Calculated properties

With ωB97M-V//PBE0-D3(BJ), we obtain for the gas-phase reaction TaCpCl4 → TaCl4 + Cp (remark: not checked against measurements) a G(products) − G(reactants) at 700 K and 1 bar of 131 kJ/mol.